DFT results

| formula | symmetry | theory | remark | E_form [eV atom⁻¹] |
|---|---|---|---|---|
| Zn2HgS2Se | Cm | PBEsol+D3(BJ) | - | -0.6 |
| ordered MoReS2.5Se1.5 | Pm | PBE+D3(BJ) | - | -0.6 |
| Zn4SSe3 | P4/mmm | LDA | doubtful: it includes the strain energy of another functional's geometry | -0.5 |
| Mg6CdZnSe8 | Cmmm | revPBE+D3 | - | -1.2 |
| Ru3Co2Cu | Pm | PBE | - | 0.2 |
| Ag2CuSn | P3m1 | PET-OMat-S (machine-learned potential) | - | 0.1 |
| ordered Ta0.5Nb0.5P | Imm2 | PBEsol | - | -1.1 |
| NiAuSn8 | C222 | r2SCAN | - | 0.0 |